Simulation summary

Compound & Symmetry & Method & Remark & Energy relative to the composition-weighted average of HfSe and HfTe in their I41md forms [meV per atom] \\
\hline
Hf$_2$TeSe & Pc, No. 7 & SCAN & - & 62.83 \\
Hf$_4$Te$_3$Se & C2, No. 5 & optB88-vdW & doubtful: it includes the strain energy of another functional's geometry & 35.31 \\
Hf$_4$TeSe$_3$ & C2, No. 5 & optB88-vdW & doubtful: it includes the strain energy of another functional's geometry & 39.18 \\